Computed values

r²SCAN run on rhombohedral TlCuIn2Se4 [R3m] finished: total magnetic moment per atom = 0.00 μ_B/atom
r²SCAN+rVV10 run on delafossite CuAlO2 [R-3m] finished: total magnetic moment per atom = 0.00 μ_B/atom
r²SCAN run on orthorhombic BaSrAl4 [Imm2] finished: total magnetic moment per atom = 0.00 μ_B/atom
r²SCAN run on rhombohedral Er2ScNi2 [R-3] (remark: 4f moments left out) finished: total magnetic moment per atom = 0.00 μ_B/atom
r²SCAN+rVV10 run on Ba2MgMoO6 [Fm-3m] finished: total magnetic moment per atom = 0.00 μ_B/atom
r²SCAN run on rhombohedral Ti2WB6 [R3m] finished: total magnetic moment per atom = 0.00 μ_B/atom
r²SCAN+rVV10 run on tetragonal Ba2Se2S [I4_1md] finished: total magnetic moment per atom = 0.00 μ_B/atom
r²SCAN run on ScAl(BO3)2 [R-3] finished: total magnetic moment per atom = 0.00 μ_B/atom